r2SCAN+rVV10 predicts that the band of the symmetric W-F stretch of F bonded to W (one mode per cell) at the reacting site after the step O-SiMe3* + WF6 → O-WF5* + SiMe3F (earlier: SiMe3(NMe2) binds at O-H and loses NMe2 as HNMe2) on α-cristobalite SiO₂(101) slab bearing 4.9 single silanols (≡Si-OH) per square nanometer of surface (1.6 nm² cell) (remark: the product may have lower forms) has an average length of the stretching bonds of 1.847 Å and a bond-parallel Cartesian force constant k_∥ between the two bonded atoms of 26.5 eV/Å².